Simulation summary

DFT-PBE gives ordered CoNiSi0.75Ge0.25 (No. 6) a ΔHf of -0.4 eV/atom.
TPSS gives Hf3Ti2CN4 (No. 160) (remark: doubtful: it includes the strain energy of another functional's geometry) a ΔHf of -1.7 eV/atom.
DFT (r2SCAN) gives WTi2VSi4 (No. 25) (remark: doubtful: it includes the strain energy of another functional's geometry) a ΔHf of -0.3 eV/atom.
AM05 predicts that A15 Nb3Au (remark: doubtful: it includes the strain energy of another functional's geometry) has a ΔHf of -0.1 eV/atom.
MACE-MPA-0 (machine-learned potential) predicts that Mg2CdZnSe4 (Pm) has a ΔHf of -1.0 eV/atom.
DFT-PBE gives Li4GeCS6 (Cm) a ΔHf of -0.7 eV/atom.
LAK predicts that ordered MgS0.5Se0.25Te0.25 (No. 74) (Imma order with 62% unlike pairs) (remark: doubtful: it includes the strain energy of another functional's geometry) has a ΔHf of -1.3 eV/atom.
DFT-PBE predicts that TaMoCo2Al4 (No. 25) (remark: not the ground state) has a ΔHf of -0.1 eV/atom.
SevenNet-l3i5 (machine-learned potential) predicts that BaNbSb2 (No. 139) has a ΔHf of -0.5 eV/atom.
In the lab, GeO2 (phase not stated) shows a formation enthalpy of -580 kJ/mol (298 K). DFT-PBEsol predicts that beta-quartz GeO2 (P6222) (remark: doubtful: it includes the strain energy of another functional's geometry) has a ΔHf of -1.5 eV/atom.
PET-MAD-S 1.6+D3(BJ) (machine-learned potential) predicts that Al10P8SbAs (Pm) has a ΔHf of -0.6 eV/atom.
SevenNet-l3i5 (machine-learned potential) predicts that NbBiO5 (No. 9) has a ΔHf of -1.6 eV/atom.
DFT (LDA) predicts that Pb5C3Ge2 (No. 44) has a ΔHf of 1.0 eV/atom.
DFT-PBE gives SbGaPAs (No. 25) a ΔHf of 0.1 eV/atom.
DFT (r2SCAN) gives GeSSe (No. 156) (remark: doubtful: it includes the strain energy of another functional's geometry) a ΔHf of -0.2 eV/atom.
DFT-PBE gives GeBiSbSe4 (No. 119) a ΔHf of -0.2 eV/atom.